When the (100) face of silver selenide (Cmcm, no. 63) (slab thickness = 4.5 Å) is calculated with LAK, the valence band maximum below the vacuum level is 5.60 eV.

As measured, In0.5Al0.5N (alloy, wurtzite, P63mc) has an optical gap of 2.56 eV (film, sputtered on sapphire, degenerate n-type 10^20-10^21 cm-3, Burstein-Moss shifted). When a neutral vacant Al site (Va_Al) in ordered In0.5Al0.5N (P3m1, no. 156) (36-atom supercell) is calculated with PBEsol (remark: doubtful: the moment doesn't fit the electron count, so bands are partly filled on this k-mesh), the calculated widest band gap in the vicinity of the Fermi level is 0.702 eV and the calculated highest occupied to lowest unoccupied eigenvalue gap is 0.000 eV.